Computed values

| formula | system | functional | remark | result |
|---|---|---|---|---|
| Sr4Ti3O10 in the Ruddlesden-Popper structure | (001) film at -1% biaxial strain, space group Cmce, the ideal Ruddlesden-Popper cell's axes a ≤ b, single domain at 0 K and fixed strain | LDA | the same calculation in r2SCAN+rVV10 missed its lab check | Tr(ε_static)/3 83.1; zero-frequency dielectric constant for E ⊥ film plane 40.0; static ε_r (E ∥ a) 105; static permittivity ε_b 105; c-axis static κ 40.0 |
| Si(111) with every atop Si site capped by one H atom | ordered monolayer of the alkyne C12H5F17 (Si-H* + R-C≡CH → Si-CH=CHR*, R = 1H,1H,2H,2H-perfluorodecyl), 2.61 molecules/nm², 1 per cell | BEEF-vdW on rev-vdW-DF2 geometries | this kind of calculation missed its lab check; such changes were mostly too negative | work function shift relative to the uncoated surface, from the vacuum potential step in the absence of band bending 0.66 eV |
| the reaction CHNH2* → CHNH* + H* on Al/Rh-terminated RhAl(110) | - | RPBE//rev-vdW-DF2 | not checked against measurements | reaction energy relative to isolated adsorbed species, without coadsorbate interactions -0.12 eV |
| planar-constrained hexagonal h-AlN with 33.3% of the cations replaced by In | Al32In16N48 SQS supercell, one configuration, coherent with wurtzite (0001) at +2% biaxial strain | r2SCAN+rVV10 | - | average effective coordination number of Al 3.5; d_mean(Al), bond length 1.870 Å; average effective coordination number of In 3.9; d_mean(In), bond length 2.094 Å; average effective coordination number of N 3.3; d_mean(N), bond length 1.913 Å |